Formula & Space group & Case & Theory & Remark & Result \\
\hline
β-Si3N4 & P63/m & Al on Si's site next to interstitial O, in its lowest form at each charge & hybrid DFT (HSE06) & the supercell may bias an open shell's anisotropy; not checked against measurements & transition level above the valence band top at a hydrostatic volume change of -1.5% (+1/0) 0.049 eV; transition level above the valence band top at a hydrostatic volume change of +1.5% (+1/0) 0.074 eV; transition level above the valence band top at +2% biaxial strain in the (001) plane (+1/0) 0.234 eV; transition level above the valence band top at -1% strain under uniaxial stress along [100] in the most favourable orientation (+1/0) 0.033 eV; transition level above the valence band top at +1% strain under uniaxial stress along [100] in the most favourable orientation (+1/0) 0.083 eV \\
a-InGaZnO$_{4}$ model prepared by cooling at 270 K/ps & - & O atom (bonded to 2 In and 1 Ga; 3.16 Å from the defect) at interstitial H (charge -1; as H on metal; nearest metals Ga at 1.6 Å, Zn at 3.0 Å, In at 3.0 Å, Zn at 3.1 Å and Ga at 3.2 Å) & DFT (r2SCAN) & such values missed their lab check; a learned potential made the glass; usually not the lowest form at this charge; includes a lasting rearrangement of the glass & quadrupole coupling C_Q of ¹⁷O 6.00 MHz; field-gradient asymmetry η 0.30 \\
indium mononitride & P6$_{3}$mc, #186 & edge-type threading dislocation, Burgers vector 1/3⟨11-20⟩, line along [0001], glide plane (1-100), core structure: 4 ring, dipole array with cores 20 Å apart & DFT (r2SCAN) & not checked against measurements & lowest change in an atom's Voronoi volume from the bulk (at the core) -7.2 %; highest change in an atom's Voronoi volume from the bulk (at the core) 9.3 % \\
a Si dangling bond (backed by two Si and one O) near the interface of Al2O3 on Si(001) & - & 0.6 Å into the Si from interface 1, the upper (001) face of Si against Al2O3, total charge 0, reaction: Si• + HCl → Si-Cl + H & hybrid DFT (HSE06) & one path at one site in one model; the released atom ends up bonded, not free; the products have a lower arrangement; not checked against measurements & energy of the final state relative to the neutral dangling bond alone and HCl in the gas 0.48 eV \\
freestanding (011)-oriented HfO$_{2}$ thin film 8 cation layers thick, cut from the ferroelectric orthorhombic Pca2_1 phase & - & polar axis c, with 1 × (NH2⁻ added on the positive face and H⁺ added on the negative face) per 37 Å² cell & r2SCAN+rVV10 & not checked against measurements; sensitive to the arrangement of H; the k-mesh can miss a band edge & electron affinity (from the bulk band edge, polarization's positive face) 2.15 eV; electron affinity (from the bulk band edge, polarization's negative face) 1.18 eV \\
H-terminated Si(110) (apart from the reaction site) & - & band of the Si-H stretch of SiH bonded to Si (one mode per cell) at the reacting site after the step Si2H5* → SiH* + SiH4(g) (at two bonded surface atoms (Si-Si2H5 and Si-H)), 1.3 nm² cell & DFT (PBEsol) & the product may have lower forms & mean length of the stretching bonds 1.528 Å \\
clean rutile-TiO$_{2}$(110) slab & - & N atom (in C2H6N; bonded to 2 C, and to Ti of the surface) of the adsorbed product of the step SiMe3(NMe2) → SiMe3* + NMe2*, coverage 0.87 per nm² & r2SCAN+rVV10 & the product may have lower forms & bond length N-C 1.45 Å; bond length N-Ti (to the surface) 1.89 Å; height above the adsorbate-free surface's top heavy atom 1.0 Å \\
wurtzite-type CoO(0001) surface with a bridging OH coverage of 5.7 nm⁻² (model of the native oxide of Co) & - & reaction O-H* + Ru(EtCp)2 → O-Ru(EtCp)* + EtCpH (Ru(EtCp)2 = bis(ethylcyclopentadienyl)ruthenium), 1.40 nm² cell & HSE06-D3(BJ)//r2SCAN+rVV10 & not checked against measurements & reaction energy (from the separated reactants to the adsorbed products) 0.56 eV; reaction energy (from the separated reactants to the separated products) 1.53 eV; desorption energy of the gaseous product 0.97 eV \\